Relaxed structures from a DFT study of V on Ta's site at the 1/2⟨111⟩ edge dislocation in Ta (Im-3m)

They can include metastable forms and reference structures, such as a clean host or a free molecule. Learned potentials proposed many of the starting structures, and made any amorphous part.

The defect in the dipole's cell (Ta413V), relaxed in PBEsol with the first 230 atoms held:
414
Lattice="32.7401 0 0 0.522 27.8847 -2.6796 0 0 8.0389" pbc="T T T"
Ta 11.855 17.828 -1.352
Ta 14.636 17.769 -1.359
Ta 6.124 22.392 -1.351
Ta 14.77 22.425 -1.352
Ta 9.01 22.459 -1.354
Ta 11.891 22.471 -1.352
Ta 20.839 26.683 -1.354
Ta 3.021 26.77 -1.357
Ta 6.016 26.922 -1.368
Ta 8.977 27.024 -1.365
Ta 6.289 17.736 -1.341
Ta 9.064 17.816 -1.35
Ta 17.841 26.846 -1.341
Ta 11.919 27.045 -1.347
Ta 14.866 26.98 -1.337
Ta 6.184 5.792 -0.051
Ta 9.29 5.956 -0.074
Ta 5.526 10.532 -0.064
Ta 8.22 10.731 -0.057
Ta 27.271 0.84 -0.009
Ta 24.329 0.877 -0.025
Ta 30.217 0.892 0.003
Ta 0.45 1.016 0.001
Ta 21.366 0.99 -0.026
Ta 18.372 1.148 -0.014
Ta 3.452 1.175 -0.011
Ta 6.456 1.334 -0.024
Ta 15.372 1.312 -0.002
Ta 9.433 1.44 -0.022
Ta 12.394 1.43 0
Ta 24.4 5.441 -0.013
Ta 27.278 5.415 -0.011
Ta 30.16 5.448 -0.01
Ta 0.31 5.53 -0.017
Ta 21.514 5.519 -0.007
Ta 3.221 5.647 -0.031
Ta 18.609 5.633 0.006
Ta 15.654 5.775 0.022
Ta 16.301 10.52 0.037
Ta 13.612 10.721 0.035
Ta 10.917 10.816 -0.008
Ta 8.166 15.443 -0.017
Ta 13.68 15.44 -0.005
Ta 10.923 15.487 -0.01
Ta 8.097 20.133 -0.005
Ta 13.757 20.134 -0.019
Ta 10.927 20.164 -0.012
Ta 5.075 24.625 -0.025
Ta 16.786 24.638 0.001
Ta 8.014 24.724 -0.022
Ta 13.852 24.733 -0.004
Ta 10.933 24.766 -0.014
Ta 12.561 5.95 0.053
Ta 7.46 8.271 1.176
Ta 10.058 8.4 1.231
Ta 26.304 3.124 1.326
Ta 29.222 3.143 1.336
Ta 23.382 3.18 1.318
Ta 32.152 3.226 1.341
Ta 20.44 3.291 1.316
Ta 2.375 3.358 1.334
Ta 17.459 3.445 1.331
Ta 5.379 3.523 1.317
Ta 14.437 3.62 1.349
Ta 8.407 3.675 1.308
Ta 11.422 3.705 1.332
Ta 2.052 7.918 1.29
Ta 4.8 8.064 1.252
Ta 7.261 13.045 1.297
Ta 10 13.134 1.318
Ta 15.557 17.735 1.316
Ta 7.211 17.77 1.335
Ta 9.994 17.827 1.328
Ta 12.784 17.816 1.326
Ta 7.087 22.419 1.327
Ta 15.732 22.398 1.326
Ta 9.971 22.469 1.326
Ta 12.85 22.462 1.329
Ta 1.018 26.662 1.331
Ta 4.022 26.824 1.318
Ta 18.84 26.792 1.334
Ta 15.854 26.941 1.343
Ta 7.006 26.964 1.311
Ta 9.959 27.041 1.319
Ta 12.899 27.032 1.338
Ta 17.931 8 1.388
Ta 15.235 8.176 1.435
Ta 15.479 12.982 1.357
Ta 12.756 13.113 1.352
Ta 12.629 8.385 1.503
Ta 4.202 5.692 2.644
Ta 7.202 5.856 2.614
Ta 10.363 5.958 2.646
Ta 6.424 10.602 2.617
Ta 9.121 10.777 2.63
Ta 28.251 0.848 2.677
Ta 22.357 0.944 2.652
Ta 25.311 0.855 2.658
Ta 31.204 0.927 2.684
Ta 1.449 1.067 2.677
Ta 19.371 1.094 2.661
Ta 4.454 1.229 2.664
Ta 16.371 1.258 2.674
Ta 7.45 1.376 2.654
Ta 13.385 1.398 2.68
Ta 10.42 1.453 2.664
Ta 25.359 5.426 2.667
Ta 28.238 5.42 2.67
Ta 22.477 5.488 2.669
Ta 31.122 5.47 2.668
Ta 1.277 5.566 2.659
Ta 19.581 5.592 2.681
Ta 16.645 5.724 2.694
Ta 13.601 5.907 2.734
Ta 17.199 10.456 2.713
Ta 14.51 10.66 2.716
Ta 11.815 10.803 2.696
Ta 6.336 15.366 2.664
Ta 14.595 15.405 2.675
Ta 9.084 15.467 2.664
Ta 11.843 15.481 2.672
Ta 6.216 20.083 2.682
Ta 9.04 20.15 2.671
Ta 14.699 20.112 2.657
Ta 11.871 20.161 2.666
Ta 17.771 24.595 2.679
Ta 6.058 24.664 2.655
Ta 8.988 24.746 2.66
Ta 14.828 24.707 2.678
Ta 11.906 24.763 2.67
Ta 8.321 8.349 3.827
Ta 5.696 8.124 3.917
Ta 27.276 3.122 4.009
Ta 21.424 3.248 3.995
Ta 24.357 3.154 4
Ta 30.196 3.165 4.017
Ta 0.395 3.265 4.02
Ta 3.371 3.411 4.008
Ta 18.457 3.39 4.005
Ta 6.389 3.582 3.99
Ta 15.448 3.561 4.022
Ta 9.412 3.696 3.997
Ta 12.428 3.689 4.02
Ta 2.975 7.963 3.957
Ta 10.906 8.393 4.021
Ta 5.456 12.93 3.983
Ta 16.379 12.921 4.033
Ta 8.17 13.087 3.979
Ta 10.92 13.139 4.009
Ta 13.668 13.081 4.038
Ta 8.136 17.797 4.011
Ta 10.925 17.831 4.008
Ta 13.711 17.797 4.004
Ta 5.159 22.36 4.012
Ta 8.049 22.442 4.005
Ta 13.809 22.446 4.009
Ta 16.695 22.367 4.003
Ta 10.931 22.473 4.006
Ta 2.019 26.716 4.007
Ta 19.839 26.737 4.01
Ta 5.021 26.875 3.994
Ta 16.845 26.896 4.022
Ta 7.993 26.998 3.992
Ta 10.939 27.048 4.005
Ta 13.882 27.01 4.021
Ta 18.849 7.953 4.055
Ta 16.126 8.109 4.093
Ta 13.497 8.335 4.184
Ta 26.291 0.843 5.343
Ta 23.344 0.906 5.332
Ta 20.37 1.039 5.337
Ta 17.372 1.202 5.349
Ta 5.456 1.284 5.339
Ta 8.444 1.413 5.335
Ta 26.318 5.417 5.347
Ta 29.198 5.43 5.35
Ta 23.439 5.462 5.347
Ta 32.085 5.498 5.346
Ta 2.246 5.605 5.333
Ta 5.189 5.74 5.317
Ta 8.249 5.922 5.276
Ta 4.627 10.466 5.299
Ta 7.32 10.672 5.3
Ta 10.018 10.806 5.327
Ta 7.25 15.409 5.342
Ta 10.004 15.482 5.346
Ta 12.814 20.15 5.343
Ta 15.638 20.085 5.333
Ta 9.983 20.16 5.349
Ta 4.088 24.581 5.337
Ta 7.038 24.697 5.336
Ta 9.961 24.76 5.342
Ta 29.233 0.866 5.36
Ta 32.195 0.968 5.363
Ta 2.45 1.121 5.352
Ta 11.407 1.449 5.353
Ta 14.378 1.357 5.36
Ta 20.549 5.554 5.356
Ta 17.63 5.677 5.368
Ta 14.644 5.837 5.394
Ta 11.507 5.959 5.377
Ta 15.404 10.589 5.397
Ta 12.712 10.77 5.39
Ta 15.508 15.362 5.352
Ta 12.762 15.465 5.354
Ta 7.156 20.11 5.358
Ta 15.805 24.675 5.359
Ta 12.879 24.753 5.352
Ta 9.189 8.391 6.52
Ta 3.892 8.011 6.624
Ta 6.586 8.191 6.572
Ta 25.331 3.135 6.682
Ta 28.249 3.129 6.692
Ta 22.405 3.211 6.675
Ta 31.172 3.193 6.699
Ta 1.382 3.31 6.697
Ta 19.451 3.338 6.679
Ta 4.373 3.466 6.682
Ta 16.456 3.501 6.696
Ta 7.401 3.637 6.664
Ta 10.419 3.708 6.684
Ta 13.432 3.663 6.708
Ta 19.771 7.909 6.722
Ta 6.357 12.991 6.659
Ta 14.575 13.037 6.719
Ta 9.083 13.117 6.666
Ta 11.839 13.132 6.7
Ta 17.023 8.051 6.76
Ta 14.357 8.252 6.83
Ta 11.758 8.401 6.805
Ta 25.503 17.113 -1.388
Ta 28.172 17.074 -1.361
Ta 22.815 17.297 -1.405
Ta 20.118 17.491 -1.392
Ta 17.395 17.649 -1.373
Ta 26.708 21.901 -1.383
Ta 23.566 22.05 -1.395
Ta 20.581 22.206 -1.372
Ta 17.662 22.331 -1.36
Ta 26.804 26.432 -1.357
Ta 23.836 26.526 -1.364
Ta 30.872 17.224 -1.307
Ta 0.828 17.426 -1.307
Ta 3.54 17.599 -1.324
Ta 29.972 21.973 -1.287
Ta 33.022 22.15 -1.323
Ta 3.223 22.284 -1.338
Ta 29.764 26.474 -1.339
Ta 32.754 26.607 -1.344
Ta 24.716 19.553 -0.188
Ta 22.088 19.774 -0.094
Ta 19.364 19.93 -0.059
Ta 24.496 10.092 -0.01
Ta 27.282 10.06 -0.012
Ta 30.07 10.095 -0.014
Ta 21.732 10.193 0.004
Ta 32.835 10.198 -0.029
Ta 2.825 10.347 -0.049
Ta 19 10.339 0.022
Ta 24.545 14.808 -0.044
Ta 27.286 14.752 -0.013
Ta 30.029 14.807 0.019
Ta 21.835 14.968 -0.036
Ta 32.74 14.967 0.012
Ta 2.704 15.149 0.001
Ta 19.132 15.148 -0.025
Ta 5.422 15.317 -0.012
Ta 16.419 15.313 -0.01
Ta 27.296 19.472 -0.018
Ta 2.485 19.925 0.037
Ta 5.275 20.049 0.007
Ta 16.577 20.051 -0.03
Ta 25.787 24.189 -0.026
Ta 28.796 24.183 0.002
Ta 22.765 24.323 -0.025
Ta 31.822 24.309 0.003
Ta 2.099 24.48 -0.013
Ta 19.755 24.495 -0.009
Ta 32.5 19.767 0.074
Ta 29.873 19.547 0.167
Ta 26.337 7.729 1.329
Ta 29.168 7.741 1.324
Ta 23.509 7.776 1.338
Ta 31.992 7.809 1.313
Ta 26.365 12.41 1.323
Ta 29.118 12.433 1.336
Ta 23.613 12.485 1.32
Ta 31.865 12.529 1.332
Ta 20.886 12.629 1.33
Ta 1.849 12.69 1.319
Ta 18.181 12.8 1.346
Ta 4.553 12.868 1.308
Ta 26.405 17.075 1.333
Ta 23.708 17.228 1.284
Ta 21.016 17.429 1.287
Ta 18.306 17.6 1.302
Ta 24.604 21.981 1.267
Ta 21.565 22.16 1.303
Ta 4.191 22.323 1.337
Ta 18.629 22.292 1.316
Ta 27.79 26.43 1.332
Ta 24.829 26.485 1.315
Ta 30.758 26.513 1.342
Ta 21.841 26.626 1.322
Ta 20.7 7.87 1.353
Ta 29.074 17.11 1.362
Ta 31.767 17.293 1.383
Ta 1.727 17.489 1.371
Ta 4.451 17.649 1.35
Ta 27.861 21.902 1.356
Ta 31.014 22.039 1.376
Ta 1.267 22.196 1.351
Ta 25.58 19.501 2.486
Ta 1.009 10.245 2.645
Ta 3.727 10.405 2.624
Ta 25.456 14.776 2.644
Ta 22.736 14.909 2.642
Ta 22.979 19.709 2.567
Ta 20.281 19.883 2.61
Ta 17.51 20.015 2.644
Ta 23.777 24.264 2.649
Ta 25.423 10.075 2.668
Ta 28.213 10.066 2.667
Ta 30.994 10.123 2.661
Ta 22.65 10.153 2.679
Ta 19.906 10.287 2.695
Ta 28.192 14.791 2.7
Ta 30.931 14.853 2.701
Ta 0.899 15.032 2.689
Ta 20.033 15.09 2.651
Ta 3.608 15.207 2.676
Ta 17.324 15.26 2.666
Ta 0.652 19.824 2.743
Ta 3.409 19.97 2.704
Ta 26.792 24.168 2.663
Ta 29.801 24.209 2.689
Ta 20.753 24.439 2.666
Ta 32.832 24.368 2.677
Ta 3.096 24.532 2.661
Ta 28.133 19.428 2.792
Ta 30.72 19.628 2.814
Ta 27.281 7.726 4.007
Ta 0.189 7.841 3.988
Ta 21.633 7.834 4.026
Ta 24.451 7.756 4.014
Ta 30.11 7.759 4.001
Ta 27.283 12.41 4.006
Ta 24.53 12.452 4
Ta 30.036 12.453 4.013
Ta 21.793 12.578 4.005
Ta 32.776 12.58 4.008
Ta 2.752 12.748 3.994
Ta 19.081 12.743 4.021
V 27.288 17.042 4.005
Ta 24.667 17.165 3.964
Ta 29.911 17.162 4.05
Ta 21.935 17.364 3.959
Ta 2.626 17.545 4.042
Ta 19.22 17.548 3.975
Ta 5.366 17.694 4.023
Ta 16.48 17.694 3.992
Ta 25.661 21.921 3.951
Ta 22.558 22.11 3.976
Ta 32.026 22.1 4.044
Ta 2.248 22.241 4.026
Ta 19.602 22.25 3.991
Ta 28.775 26.445 4.019
Ta 25.818 26.452 3.996
Ta 22.842 26.572 3.997
Ta 31.753 26.556 4.02
Ta 32.648 17.36 4.06
Ta 28.916 21.918 4.064
Ta 26.457 19.426 5.213
Ta 23.87 19.637 5.206
Ta 26.352 10.065 5.348
Ta 29.142 10.077 5.346
Ta 31.917 10.157 5.336
Ta 1.92 10.294 5.318
Ta 26.381 14.792 5.314
Ta 23.643 14.855 5.314
Ta 20.937 15.033 5.325
Ta 18.23 15.205 5.339
Ta 21.197 19.83 5.275
Ta 18.442 19.974 5.313
Ta 24.784 24.217 5.327
Ta 21.757 24.383 5.34
Ta 23.572 10.12 5.354
Ta 20.817 10.239 5.368
Ta 18.098 10.396 5.388
Ta 29.118 14.775 5.37
Ta 31.838 14.907 5.373
Ta 1.803 15.09 5.363
Ta 4.515 15.263 5.35
Ta 1.568 19.878 5.408
Ta 4.342 20.012 5.373
Ta 27.791 24.166 5.353
Ta 30.809 24.253 5.368
Ta 1.098 24.424 5.352
Ta 18.76 24.546 5.356
Ta 29.008 19.499 5.526
Ta 31.609 19.702 5.454
Ta 25.394 7.739 6.69
Ta 28.224 7.73 6.686
Ta 22.57 7.803 6.701
Ta 31.052 7.781 6.676
Ta 1.122 7.878 6.66
Ta 25.448 12.432 6.676
Ta 28.201 12.41 6.689
Ta 22.703 12.528 6.681
Ta 30.954 12.486 6.693
Ta 0.946 12.632 6.683
Ta 19.984 12.685 6.695
Ta 3.654 12.806 6.67
Ta 17.281 12.86 6.708

The defect in the dipole's cell (Ta413V), relaxed in PBEsol with the first 230 atoms held:
414
Lattice="32.7401 0 0 0.522 27.8847 -2.6796 0 0 8.0389" pbc="T T T"
Ta 11.855 17.828 -1.352
Ta 14.636 17.769 -1.359
Ta 14.77 22.425 -1.352
Ta 9.01 22.459 -1.354
Ta 11.891 22.471 -1.352
Ta 6.016 26.922 -1.368
Ta 8.977 27.024 -1.365
Ta 6.289 17.736 -1.341
Ta 9.064 17.816 -1.35
Ta 11.919 27.045 -1.347
Ta 14.866 26.98 -1.337
Ta 6.184 5.792 -0.051
Ta 9.29 5.956 -0.074
Ta 5.526 10.532 -0.064
Ta 8.22 10.731 -0.057
Ta 3.452 1.175 -0.011
Ta 6.456 1.334 -0.024
Ta 15.372 1.312 -0.002
Ta 9.433 1.44 -0.022
Ta 12.394 1.43 0
Ta 24.4 5.441 -0.013
Ta 30.16 5.448 -0.01
Ta 0.31 5.53 -0.017
Ta 21.514 5.519 -0.007
Ta 3.221 5.647 -0.031
Ta 18.609 5.633 0.006
Ta 15.654 5.775 0.022
Ta 24.496 10.09 -0.008
Ta 27.282 10.057 -0.012
Ta 30.071 10.093 -0.016
Ta 21.73 10.191 0.004
Ta 32.836 10.195 -0.029
Ta 2.827 10.346 -0.049
Ta 18.999 10.337 0.022
Ta 16.301 10.52 0.037
Ta 13.612 10.721 0.035
Ta 10.917 10.816 -0.008
Ta 5.425 15.317 -0.012
Ta 16.416 15.313 -0.011
Ta 8.166 15.443 -0.017
Ta 13.68 15.44 -0.005
Ta 10.923 15.487 -0.01
Ta 8.097 20.133 -0.005
Ta 13.757 20.134 -0.019
Ta 16.574 20.053 -0.031
Ta 10.927 20.164 -0.012
Ta 8.014 24.724 -0.022
Ta 13.852 24.733 -0.004
Ta 10.933 24.766 -0.014
Ta 12.561 5.95 0.053
Ta 7.46 8.271 1.176
Ta 10.058 8.4 1.231
Ta 20.44 3.291 1.316
Ta 2.375 3.358 1.334
Ta 17.459 3.445 1.331
Ta 5.379 3.523 1.317
Ta 14.437 3.62 1.349
Ta 8.407 3.675 1.308
Ta 11.422 3.705 1.332
Ta 26.337 7.727 1.329
Ta 29.168 7.74 1.324
Ta 23.509 7.775 1.338
Ta 31.992 7.807 1.313
Ta 2.052 7.918 1.29
Ta 4.8 8.064 1.252
Ta 20.884 12.626 1.33
Ta 1.853 12.686 1.319
Ta 18.179 12.797 1.345
Ta 4.556 12.866 1.307
Ta 7.261 13.045 1.297
Ta 10 13.134 1.318
Ta 15.557 17.735 1.316
Ta 7.211 17.77 1.335
Ta 9.994 17.827 1.328
Ta 12.784 17.816 1.326
Ta 7.087 22.419 1.327
Ta 15.732 22.398 1.326
Ta 9.971 22.469 1.326
Ta 12.85 22.462 1.329
Ta 15.854 26.941 1.343
Ta 7.006 26.964 1.311
Ta 9.959 27.041 1.319
Ta 12.899 27.032 1.338
Ta 20.7 7.869 1.353
Ta 17.931 8 1.388
Ta 15.235 8.176 1.435
Ta 15.479 12.982 1.357
Ta 12.756 13.113 1.352
Ta 12.629 8.385 1.503
Ta 4.202 5.692 2.644
Ta 7.202 5.856 2.614
Ta 10.363 5.958 2.646
Ta 1.011 10.242 2.645
Ta 3.728 10.404 2.624
Ta 6.424 10.602 2.617
Ta 9.121 10.777 2.63
Ta 4.454 1.229 2.664
Ta 16.371 1.258 2.674
Ta 7.45 1.376 2.654
Ta 13.385 1.398 2.68
Ta 10.42 1.453 2.664
Ta 25.359 5.426 2.667
Ta 22.477 5.488 2.669
Ta 31.122 5.47 2.668
Ta 1.277 5.566 2.659
Ta 19.581 5.592 2.681
Ta 16.645 5.724 2.694
Ta 13.601 5.907 2.734
Ta 25.423 10.071 2.669
Ta 28.213 10.061 2.667
Ta 30.996 10.12 2.661
Ta 22.649 10.151 2.679
Ta 19.905 10.285 2.695
Ta 17.199 10.456 2.713
Ta 14.51 10.66 2.716
Ta 11.815 10.803 2.696
Ta 17.322 15.259 2.665
Ta 6.336 15.366 2.664
Ta 14.595 15.405 2.675
Ta 9.084 15.467 2.664
Ta 11.843 15.481 2.672
Ta 9.04 20.15 2.671
Ta 14.699 20.112 2.657
Ta 11.871 20.161 2.666
Ta 8.988 24.746 2.66
Ta 14.828 24.707 2.678
Ta 11.906 24.763 2.67
Ta 8.321 8.349 3.827
Ta 5.696 8.124 3.917
Ta 3.371 3.411 4.008
Ta 18.457 3.39 4.005
Ta 6.389 3.582 3.99
Ta 15.448 3.561 4.022
Ta 9.412 3.696 3.997
Ta 12.428 3.689 4.02
Ta 27.281 7.724 4.008
Ta 0.189 7.84 3.988
Ta 21.633 7.833 4.026
Ta 24.45 7.754 4.015
Ta 30.111 7.757 4.001
Ta 2.975 7.963 3.957
Ta 10.906 8.393 4.021
Ta 2.755 12.745 3.994
Ta 19.079 12.739 4.021
Ta 5.456 12.93 3.983
Ta 16.379 12.921 4.033
Ta 8.17 13.087 3.979
Ta 10.92 13.139 4.009
Ta 13.668 13.081 4.038
Ta 16.476 17.695 3.991
Ta 8.136 17.797 4.011
Ta 10.925 17.831 4.008
Ta 13.711 17.797 4.004
Ta 8.049 22.442 4.005
Ta 13.809 22.446 4.009
Ta 10.931 22.473 4.006
Ta 16.845 26.896 4.022
Ta 7.993 26.998 3.992
Ta 10.939 27.048 4.005
Ta 13.882 27.01 4.021
Ta 18.849 7.953 4.055
Ta 16.126 8.109 4.093
Ta 13.497 8.335 4.184
Ta 17.372 1.202 5.349
Ta 5.456 1.284 5.339
Ta 8.444 1.413 5.335
Ta 29.198 5.43 5.35
Ta 23.439 5.462 5.347
Ta 32.085 5.498 5.346
Ta 2.246 5.605 5.333
Ta 5.189 5.74 5.317
Ta 8.249 5.922 5.276
Ta 26.352 10.06 5.348
Ta 29.143 10.073 5.346
Ta 31.918 10.155 5.336
Ta 1.921 10.292 5.318
Ta 4.627 10.466 5.299
Ta 7.32 10.672 5.3
Ta 10.018 10.806 5.327
Ta 18.225 15.203 5.339
Ta 7.25 15.409 5.342
Ta 10.004 15.482 5.346
Ta 12.814 20.15 5.343
Ta 15.638 20.085 5.333
Ta 9.983 20.16 5.349
Ta 7.038 24.697 5.336
Ta 9.961 24.76 5.342
Ta 11.407 1.449 5.353
Ta 14.378 1.357 5.36
Ta 20.549 5.554 5.356
Ta 17.63 5.677 5.368
Ta 14.644 5.837 5.394
Ta 11.507 5.959 5.377
Ta 23.571 10.117 5.355
Ta 20.815 10.236 5.369
Ta 18.097 10.394 5.388
Ta 15.404 10.589 5.397
Ta 12.712 10.77 5.39
Ta 4.518 15.263 5.351
Ta 15.508 15.362 5.352
Ta 12.762 15.465 5.354
Ta 7.156 20.11 5.358
Ta 15.805 24.675 5.359
Ta 12.879 24.753 5.352
Ta 9.189 8.391 6.52
Ta 3.892 8.011 6.624
Ta 6.586 8.191 6.572
Ta 1.382 3.31 6.697
Ta 19.451 3.338 6.679
Ta 4.373 3.466 6.682
Ta 16.456 3.501 6.696
Ta 7.401 3.637 6.664
Ta 10.419 3.708 6.684
Ta 13.432 3.663 6.708
Ta 25.393 7.737 6.691
Ta 28.225 7.728 6.686
Ta 22.569 7.802 6.701
Ta 31.052 7.78 6.677
Ta 1.123 7.877 6.66
Ta 19.771 7.909 6.722
Ta 19.98 12.682 6.695
Ta 3.656 12.804 6.67
Ta 17.279 12.858 6.708
Ta 6.357 12.991 6.659
Ta 14.575 13.037 6.719
Ta 9.083 13.117 6.666
Ta 11.839 13.132 6.7
Ta 17.023 8.051 6.76
Ta 14.357 8.252 6.83
Ta 11.758 8.401 6.805
Ta 25.496 17.124 -1.397
Ta 22.804 17.293 -1.402
Ta 20.108 17.488 -1.394
Ta 17.391 17.649 -1.373
Ta 23.578 22.041 -1.402
Ta 26.725 21.955 -1.36
Ta 20.584 22.207 -1.373
Ta 17.661 22.332 -1.361
Ta 26.803 26.435 -1.359
Ta 23.835 26.526 -1.367
Ta 20.841 26.682 -1.355
Ta 3.018 26.768 -1.355
Ta 28.185 17.121 -1.329
Ta 30.881 17.217 -1.303
Ta 0.838 17.423 -1.302
Ta 3.546 17.598 -1.322
Ta 29.941 21.963 -1.281
Ta 33.014 22.147 -1.319
Ta 3.22 22.284 -1.336
Ta 6.123 22.392 -1.35
Ta 29.76 26.459 -1.33
Ta 32.749 26.6 -1.34
Ta 17.842 26.845 -1.342
Ta 24.706 19.545 -0.193
Ta 22.079 19.773 -0.102
Ta 19.358 19.931 -0.06
Ta 27.271 0.837 -0.009
Ta 24.331 0.873 -0.028
Ta 30.215 0.888 0.006
Ta 0.448 1.013 0.003
Ta 21.368 0.987 -0.028
Ta 18.373 1.147 -0.015
Ta 27.278 5.414 -0.011
Ta 24.543 14.808 -0.042
Ta 27.288 14.768 -0.014
Ta 30.031 14.812 0.016
Ta 21.829 14.963 -0.038
Ta 32.747 14.958 0.014
Ta 2.71 15.146 0.001
Ta 19.127 15.145 -0.025
Ta 27.302 19.574 -0.002
Ta 2.492 19.926 0.039
Ta 5.278 20.05 0.008
Ta 28.774 24.149 0.023
Ta 25.778 24.2 -0.022
Ta 22.765 24.32 -0.028
Ta 31.814 24.296 0.012
Ta 2.095 24.476 -0.01
Ta 19.756 24.494 -0.01
Ta 5.073 24.624 -0.024
Ta 16.787 24.637 0.001
Ta 32.513 19.762 0.085
Ta 29.892 19.543 0.166
Ta 26.304 3.122 1.326
Ta 29.222 3.14 1.336
Ta 23.383 3.178 1.317
Ta 32.152 3.224 1.341
Ta 26.365 12.414 1.323
Ta 29.12 12.429 1.331
Ta 23.614 12.482 1.32
Ta 31.867 12.524 1.331
Ta 26.394 17.113 1.296
Ta 23.699 17.222 1.28
Ta 21.007 17.427 1.281
Ta 18.301 17.599 1.3
Ta 24.639 21.968 1.253
V 27.853 21.976 1.342
Ta 21.57 22.159 1.3
Ta 4.191 22.324 1.338
Ta 18.629 22.293 1.314
Ta 27.789 26.423 1.332
Ta 24.828 26.481 1.314
Ta 30.758 26.506 1.343
Ta 21.843 26.624 1.32
Ta 1.014 26.658 1.333
Ta 4.02 26.823 1.319
Ta 18.841 26.791 1.334
Ta 29.081 17.14 1.369
Ta 31.779 17.283 1.378
Ta 1.739 17.485 1.373
Ta 4.456 17.648 1.351
Ta 30.973 22.019 1.392
Ta 1.26 22.196 1.353
Ta 25.572 19.501 2.5
Ta 25.456 14.784 2.644
Ta 22.731 14.901 2.637
Ta 20.028 15.087 2.65
Ta 22.968 19.706 2.552
Ta 20.275 19.883 2.606
Ta 17.507 20.016 2.642
Ta 26.816 24.138 2.641
Ta 23.779 24.255 2.641
Ta 28.251 0.84 2.676
Ta 22.357 0.944 2.651
Ta 25.313 0.851 2.657
Ta 31.202 0.922 2.685
Ta 1.447 1.065 2.678
Ta 19.372 1.093 2.661
Ta 28.238 5.418 2.67
Ta 28.205 14.774 2.677
Ta 30.94 14.848 2.699
Ta 0.907 15.023 2.689
Ta 3.613 15.204 2.676
Ta 28.15 19.576 2.735
Ta 0.672 19.825 2.747
Ta 3.416 19.971 2.707
Ta 6.215 20.083 2.683
Ta 29.808 24.216 2.687
Ta 20.755 24.437 2.662
Ta 32.828 24.363 2.68
Ta 3.092 24.531 2.663
Ta 17.773 24.594 2.679
Ta 6.056 24.663 2.655
Ta 30.76 19.604 2.829
Ta 25.665 21.935 3.944
Ta 27.276 3.118 4.009
Ta 21.425 3.247 3.995
Ta 24.358 3.151 3.999
Ta 30.196 3.162 4.018
Ta 0.394 3.264 4.02
Ta 24.529 12.448 3.999
Ta 27.284 12.41 4.005
Ta 30.037 12.451 4.012
Ta 21.791 12.573 4.005
Ta 32.778 12.574 4.008
Ta 27.291 17.112 3.998
Ta 24.599 17.164 3.96
Ta 21.905 17.362 3.957
Ta 2.641 17.543 4.046
Ta 19.207 17.546 3.972
Ta 5.37 17.695 4.024
Ta 28.917 21.958 4.039
Ta 22.563 22.106 3.971
Ta 32.016 22.091 4.048
Ta 2.243 22.243 4.027
Ta 19.603 22.251 3.989
Ta 5.157 22.36 4.013
Ta 16.696 22.367 4.003
Ta 25.823 26.439 3.989
Ta 28.777 26.445 4.022
Ta 22.844 26.568 3.994
Ta 31.753 26.554 4.023
Ta 2.017 26.715 4.009
Ta 19.841 26.735 4.009
Ta 5.019 26.874 3.995
Ta 29.982 17.167 4.055
Ta 32.677 17.356 4.06
Ta 26.446 19.51 5.242
Ta 23.843 19.627 5.194
Ta 26.292 0.835 5.344
Ta 23.346 0.902 5.332
Ta 20.372 1.038 5.336
Ta 26.319 5.416 5.347
Ta 23.635 14.848 5.315
Ta 26.371 14.77 5.334
Ta 20.928 15.026 5.325
Ta 21.181 19.833 5.273
Ta 18.436 19.975 5.311
Ta 24.781 24.219 5.325
Ta 27.793 24.18 5.349
Ta 21.76 24.381 5.336
Ta 4.085 24.579 5.339
Ta 29.232 0.86 5.361
Ta 32.194 0.966 5.365
Ta 2.449 1.12 5.353
Ta 29.119 14.788 5.368
Ta 31.845 14.897 5.378
Ta 1.808 15.087 5.364
Ta 1.576 19.879 5.413
Ta 4.344 20.013 5.376
Ta 30.807 24.248 5.374
Ta 1.092 24.422 5.356
Ta 18.762 24.546 5.354
Ta 29.012 19.524 5.501
Ta 31.624 19.692 5.473
Ta 25.331 3.132 6.682
Ta 28.249 3.126 6.692
Ta 22.406 3.209 6.675
Ta 31.172 3.192 6.699
Ta 25.447 12.426 6.68
Ta 28.202 12.415 6.688
Ta 22.701 12.524 6.682
Ta 30.953 12.483 6.693
Ta 0.946 12.629 6.683
